Calculated properties

| Crystal | Space group | Case | Theory | Result |
|---|---|---|---|---|
| Pr4K2O2Cl9 | P21/m | - | r2SCAN+rVV10 | formation energy -2.8 eV/atom |
| Pt6Ni5W | Immm | - | DFT-r2SCAN | electrons per atom (filled shells, W 5d) 4.8; band centre from the Fermi level (filled shells, W 5d) -4.01 eV; electrons per atom (filled shells, Ni 3d) 8.8; band centre from the Fermi level (filled shells, Ni 3d) -1.92 eV; electrons per atom (filled shells, Pt 5d) 8.9; band centre from the Fermi level (filled shells, Pt 5d) -4.02 eV |
| BaMnF6 | Fm-3m | - | r2SCAN+U | electron density of states mass 31 m_e; effective density of conduction states at 300 K 4.3e+21 per cm³; distance to the next conduction band of its spin 0.00 eV; hole mass 18 m_e; hole density of states mass 35 m_e; effective density of valence states at 300 K 5.1e+21 per cm³ |
| Pt7Mg12Ba2 | P-6 | - | DFT-r2SCAN | mean Bader charge (Ba) 1.21 e; mean Bader charge (Mg) 1.52 e; mean Bader charge (Pt) -2.95 e |
| Ti3Ca2O8 | C2/m | - | r2SCAN+SOC | valence spin splitting 0.00 meV; valence spin splitting coefficient α 0.00 eV Å; conduction spin splitting 0.00 meV; conduction spin splitting coefficient α 0.00 eV Å |
| Ga3PdRu2Sc3 | P-62m | 99Ru Mössbauer spectrum | DFT-r2SCAN | isomer shift against Ru metal (Ru) -0.08 mm/s; quadrupole coupling (Ru) 0.45 mm/s; field gradient Vzz (Ru) 5.80 ×10²¹ V/m²; field gradient's asymmetry (Ru) 0.00 |
| Mg2IrSi2 | P4/mbm | - | DFT-r2SCAN | unscreened plasma energy of free electrons 3.99 eV; least unscreened plasma energy over polarisations 3.48 eV; lowest plasmon 16.88 eV; interband onset 0.76 eV; sunlight absorbed by an opaque piece 56 %; daylight through a 10 nm film 32 % |
| Al3MgSc5 | P63/mcm | - | DFT-r2SCAN | electrons per atom (filled shells, Sc 3d) 1.9; band centre from the Fermi level (filled shells, Sc 3d) -1.30 eV; electrons per atom (filled shells, Al 3p) 2.8; band centre from the Fermi level (filled shells, Al 3p) -1.86 eV |